Simulation summary

Crystal  Space group  Functional  Result
LaMg4Ag2  P42/mnm  r2SCAN  quadrupole coupling size (Mg) 3.79 MHz; highest NQR line (Mg) 1.14 MHz; field gradient Vzz (Ag) 5.74 ×10²¹ V/m²; field gradient's asymmetry (Ag) 0.63
BaEuMnS3  Cmcm  r2SCAN+rVV10  quadrupole coupling size (Eu) 63.1 MHz; highest NQR line (Eu) 18.8 MHz; field gradient Vzz (Mn) -3.55 ×10²¹ V/m²; field gradient's asymmetry (Mn) 0.41; quadrupole coupling size (Mn) 28.3 MHz; highest NQR line (Mn) 8.23 MHz
Pd2Au3In  Fddd, no. 70  r2SCAN  quadrupole coupling size (In) 79.7 MHz; highest NQR line (In) 13.2 MHz
Ti2Cu2Zn  I4/mmm  r2SCAN  quadrupole coupling size (Cu) 13.8 MHz; highest NQR line (Cu) 6.92 MHz; field gradient Vzz (Zn) -2.36 ×10²¹ V/m²; field gradient's asymmetry (Zn) 0.00; quadrupole coupling size (Zn) 6.96 MHz; highest NQR line (Zn) 2.09 MHz
Rb3SBr  Pnma, no. 62  r2SCAN+rVV10  quadrupole coupling size (Br) 21.8 MHz; highest NQR line (Br) 12.4 MHz
MgInCrO4  P4122  r2SCAN+U  quadrupole coupling size (In) 84.9 MHz; highest NQR line (In) 14.0 MHz; field gradient Vzz (Cr) -0.50 ×10²¹ V/m²; field gradient's asymmetry (Cr) 0.29; quadrupole coupling size (Cr) 1.82 MHz; highest NQR line (Cr) 0.922 MHz
Sr2Cu5Zn4  Fmmm, no. 69  r2SCAN  quadrupole coupling size (Zn) 12.8 MHz; highest NQR line (Zn) 3.68 MHz
Ca2Pd2Ga  C2/c, no. 15  r2SCAN  quadrupole coupling size (Ga) 16.9 MHz; highest NQR line (Ga) 8.56 MHz
CaIrGa3Al  Pmma, no. 51  r2SCAN  quadrupole coupling size (Al) 25.5 MHz; highest NQR line (Al) 7.63 MHz
Sr6Os2ON6  R-3  r2SCAN  quadrupole coupling size (O) 0.240 MHz; highest NQR line (O) 0.072 MHz; field gradient Vzz (N) 2.19 ×10²¹ V/m²; field gradient's asymmetry (N) 0.57; quadrupole coupling size (N) 1.08 MHz; highest NQR line (N) 0.967 MHz
ScCo4Ge2  P42/mnm, no. 136  r2SCAN  quadrupole coupling size (Co) 20.2 MHz; highest NQR line (Co) 4.29 MHz; field gradient Vzz (Ge) -4.19 ×10²¹ V/m²; field gradient's asymmetry (Ge) 0.02; quadrupole coupling size (Ge) 19.9 MHz; highest NQR line (Ge) 3.31 MHz
Ca2ScNbO6  P21/c, no. 14  r2SCAN  quadrupole coupling size (Sc) 3.31 MHz; highest NQR line (Sc) 0.641 MHz; field gradient Vzz (Nb) -1.73 ×10²¹ V/m²; field gradient's asymmetry (Nb) 0.94; quadrupole coupling size (Nb) 13.4 MHz; highest NQR line (Nb) 2.06 MHz